First-principles data

Q: What does r²SCAN+rVV10 give for Mo3Fe in Pm-3n (cell parameters taken from V3Fe)?
A: The electron spin polarization in an energy window around EF is 13.81 % and the maximum spin magnetic moment on a single atom is 1.977 μB.